Computed values

reactant complex of the gas-phase reaction MoCp2 + Si(OH)(CH3)(OSiH3)2 → MoH(OSi(CH3)(OSiH3)2)Cp2, triplet; second reactant: a molecular model of a silanol beside a methyl; surface modeled: a low-k organosilicate; ωB97X-D3(BJ); hydrogen–oxygen distance for the bond that the reaction cleaves 0.97 Å; H-O Mayer bond order (bond broken by the reaction) 0.87; molybdenum–hydrogen distance for the bond that the reaction forms 2.69 Å; Mo-H MBO (bond formed on reaction) 0.05; molybdenum–oxygen distance for the bond that the reaction forms 3.63 Å; Mo-O MBO (bond formed on reaction) 0.00
rhombohedral lead zirconium titanium oxide (Pb2ZrTiO6) [R3m, #160], Ag dopant on a Pb site, site 3a, first coordination shell 9 × O, average site–O distance 2.77 Å; r2SCAN with HSE06 band edges + a polaron self-interaction correction (remark: a charge may not be stable; such peaks were too low in GaN; this method missed its lab check on levels); luminescence band maximum for radiative capture of an electron by the defect with charge 0 1.93 eV
N diffusion along the coincidence interface of Cu(111) with N-terminated WC-type TaN(0001), lattices matched 4:3 by surface cells, in-plane rotation 30°, TaN lattice strained to fit by -0.6% and -0.6%; RPBE (remark: the same calculation in r2SCAN missed its lab check; an idealized interface); ΔE for moving the solute from its most stable bulk Cu site to the segregation site (negative = downhill) -0.10 eV
HfO2:(Y,Nb) in the polar Pca2₁ phase, on 6.25% and 6.25% of cation sites respectively, Hf28Y2Nb2O64 SQS (one configuration), (001) film strained biaxially by 0%, collective polarization reversal, o-t-o path; DFT (LDA) (remark: the same calculation in r2SCAN+rVV10 missed its lab check; real films switch at far lower fields); intrinsic switching field from the maximum slope of the energy path, forward 14.9 MV/cm; theoretical intrinsic coercivity from the steepest slope of the polarization-reversal path, backward 15.9 MV/cm
hydroxyl-covered m-HfO2(-111) with terminal OH at 2.3/nm², bridging OH at 2.3/nm² and H2O at 2.3/nm², surface Hf atom (bonded to 6 O, and to O of the adsorbate; 2.0 Å below the adsorbate-free surface's top heavy atom) beside intact adsorbed MoO2Cl2, surface coverage 0.76 nm⁻²; r2SCAN+rVV10 (remark: a bond of the surface opens); shortest Hf-O bond distance 2.00 Å; largest bonded Hf–O distance 2.47 Å; Hf–O(ads) bond length 2.20 Å
an O vacancy near the interface of Al2O3 on In-terminated InP(001), 1.1 Å into the amorphous Al2O3 from interface 1, the upper cation-terminated (001) face of InP against Al2O3, at a site bonded to 2 Al + 1 In, Fermi level at the VBM of InP, against O2 molecules; DFT-HSE06 (remark: one site in one model; a lower structure may be missing; not checked against measurements); E_form(q = +2) 2.24 eV
amorphous indium gallium zinc oxide with an atomic ratio of In:Ga:Zn = 2:1:1, O atom (bonded to 1 In, 1 Ga and 1 Zn; 3.40 Å from the defect) at an O vacancy holding one H (charge -1; as H on metal; the missing O was bonded to 1 Ga and 2 Zn; nearest metals Zn at 1.6 Å, Ga at 1.6 Å, Zn at 2.6 Å, Zn at 2.7 Å and Zn at 3.4 Å); DFT-r2SCAN (remark: not checked against measurements; a learned potential made the glass; it may ionize in a larger cell; metals trap two of the electrons, and in HSE06 such forms are almost never as stable as charge +1; without the cell's charged background, about 0.2 eV higher per unit of positive charge; with the core hole its sign may differ); O 1s XPS binding energy shift (initial-state approximation) referenced to the mean of all O sites in the defect-free film -0.38 eV; O 1s binding energy shift in the initial-state approximation, relative to the same atom without the defect -0.11 eV
individual F atom on the (110) surface of Nb; DFT-PBEsol (remark: the same calculation in r2SCAN+rVV10 missed its lab check on barriers); E_d (hopping, easiest direction) 0.214 eV